Calculated properties

We ran optB88-vdW//r²SCAN+rVV10 on an inhibitor layer of trimethoxy(propyl)silane (bound by Si(nPr)(OMe)3 → SiC6H15O3* + ½ H2) on bare (0001) face of cobalt (1.47 nm² cell) (remark: r2SCAN+rVV10 missed its lab check on layers' densities and losses; a molecule has in effect broken) and found that its saturation coverage (until sites run out or further molecules gain over 0.5 eV less than the first) is 1.4 molecules per nm².

When an inhibitor layer of (dimethylamino)dimethyl(3,3,3-trifluoropropyl)silane (bound by SiMe2(C2H4CF3)(NMe2) → SiC6H13NF3* + CH3*) on bare W(110) (1.48 nm² cell) is calculated with optB88-vdW//r²SCAN+rVV10 (remark: r2SCAN+rVV10 missed its lab check on layers' densities and losses; this form may be reached only by further steps), the saturation coverage (until sites run out or further molecules gain over 0.7 eV less than the first) is 1.3 molecules per nm².

We ran optB88-vdW//r²SCAN+rVV10 on an inhibitor layer of ethanol (bound by EtOH → C2H5O* + ½ H2) on distorted cubic TaN(100), bare (1.54 nm² cell) (remark: r2SCAN+rVV10 missed its lab check on layers' densities and losses; its electronic state is in doubt) and found that its saturation coverage (until sites run out or further molecules gain over 0.9 eV less than the first) is 7.8 molecules per nm².

When an inhibitor layer of octylphosphonic acid (bound by OctPO3H2 → PC8H18O3* + ½ H2) on bare (0001) face of ruthenium (1.57 nm² cell) is calculated with optB88-vdW//r²SCAN+rVV10 (remark: r2SCAN+rVV10 missed its lab check on layers' densities and losses), the saturation coverage (until sites run out or further molecules gain over 2.0 eV less than the first) is 5.7 molecules per nm².

When an inhibitor layer of aniline (bound by aniline + OH* → C6H6N* + H2O) on m-HfO2(-111) with surface hydroxyls present as bridging OH (2.3 nm⁻²) and terminal OH (2.3 nm⁻²) (1.31 nm² cell) is calculated with HSE06-D3(BJ)//r²SCAN+rVV10 (remark: r2SCAN+rVV10 missed its lab check on layers' densities and losses; the full layer is unfavourable at 200 °C and 100 Pa), the saturation coverage (until sites run out or further molecules gain over 0.5 eV less than the first) is 4.6 molecules per nm².

When an inhibitor layer of aniline (bound by aniline → C6H6N* + H*, opening a bond of the surface) on Si0.5Ge0.5(100) with OH on each dimer's Si and H on its Ge, on alternate sides of the row (1.22 nm² cell) is calculated with r²SCAN+rVV10 (remark: this method missed its lab check on layers' densities and losses; this layer may not form), the saturation coverage (until sites run out or further molecules gain over 0.6 eV less than the first) is 3.3 molecules per nm².